Within r2SCAN+rVV10, an antipolar Pbca ZrO2 (001) slab in vacuum (6 cation layers) (orientation given in the axes of a 10.1 × 5.3 × 5.1 Å cell, both faces clean) (remark: the same calculation in HSE06 missed its lab check; the k-mesh can miss a band edge) is found to have an ionisation energy (from the bulk band edge, mean of both faces) of 7.21 eV.
Within one-shot HSE06 on r2SCAN+rVV10 orbitals and geometries, a free-standing (110) film of 8 cation layers cut from monoclinic (P21/c) HfO2 (with 2 × (O replaced by 2 F) on each face per 38 Å² cell) (remark: not checked against measurements; the k-mesh can miss a band edge) is found to have an ionisation energy (mean of both faces) of 10.62 eV, an electron affinity (mean of both faces) of 4.61 eV and a computed band gap (counting any surface states) of 6.0 eV.
Within r2SCAN+rVV10, a free-standing (100) slab of polar orthorhombic (Pca21) Hf0.5Zr0.5O2 with 6 cation layers (each surface takes up 1 O as peroxide per 26 Å² cell, polar direction c, Hf and Zr ordered in alternate layers) (remark: the same calculation in HSE06 missed its lab check; the k-mesh can miss a band edge) is found to have an ionisation energy (from the bulk band edge, polarization's positive face) of 7.64 eV and an ionisation energy (from the bulk band edge, polarization's negative face) of 7.83 eV.